Computed values

With SevenNet-0 (machine-learned potential), we obtain for BaPbZrSnO6 (Pmm2) (remark: doubtful: the cell and its end members may not have kept one structure) a mixing energy relative to Pb$_2$ZrSnO$_6$ and Ba$_2$ZrSnO$_6$ in the P4mm structure of 4.262 meV/atom.